Simulation summary

amorphous form of Ga2O3, H atom (neighbours Ga at 1.56 Å (which has 3 O), Ga at 2.17 Å (5 O); nearest O at 2.47 and 2.60 Å) at an O vacancy holding one H (charge 0; as H on metal; the missing O was bonded to 4 Ga; nearest metals Ga at 1.7 Å, Ga at 2.2 Å, Ga at 2.2 Å, Ga at 2.3 Å and Ga at 3.4 Å) by DFT-r2SCAN (remark: not checked against measurements; a learned potential made the glass; this form is never the stable one in HSE06) → one-third of the trace of the ¹H hyperfine tensor 42.1 MHz, smallest-magnitude eigenvalue of the ¹H hyperfine matrix 35.4 MHz, principal ¹H hyperfine coupling constant of intermediate magnitude 36.1 MHz, principal value of A(¹H) with the largest magnitude 54.7 MHz
underdense amorphous InGaZnO4 of density 4.75 g/cm³, H atom (nearest O at 0.973 and 2.36 Å; its O has Ga at 2.07 Å (which has 5 O), Zn at 2.15 Å (4 O), In at 2.32 Å (5 O)) at interstitial H (charge 0; as a hydroxyl; nearest metals Ga at 2.4 Å, Zn at 2.6 Å, In at 2.7 Å, Ga at 3.2 Å and Zn at 3.2 Å) by HSE06 on r2SCAN geometries (remark: not checked against measurements; a learned potential made the glass; it may ionize in a larger cell) → one-third of the trace of the ¹H hyperfine tensor 0.0 MHz, smallest-magnitude eigenvalue of the ¹H hyperfine matrix -1.0 MHz, principal ¹H hyperfine coupling constant of intermediate magnitude -1.3 MHz, principal value of A(¹H) with the largest magnitude 2.5 MHz